Calculated properties

Calculations on orthorhombic strontium zirconium oxide (No. 63) with r2SCAN (remark: doubtful: it includes the strain energy of another functional's geometry) yield a relative energy vs. the Pnma polymorph of 6.48 meV per atom.

Calculations on orthorhombic titanium monosilicide (No. 65) (started as Cmmm) with PBEsol (remark: doubtful: it includes the strain energy of another functional's geometry) yield a relative energy vs. the Pnma polymorph of 233.4 meV per atom.

With r2SCAN, we obtain for orthorhombic calcium difluoride (No. 26) (remark: doubtful: it includes the strain energy of another functional's geometry) a relative energy vs. the Pnma polymorph of 167.9 meV per atom.

Calculations on hexagonal platinum monogermanide (No. 194) with WC (remark: doubtful: it includes the strain energy of another functional's geometry) yield a relative energy vs. the Pnma polymorph of 45.39 meV per atom.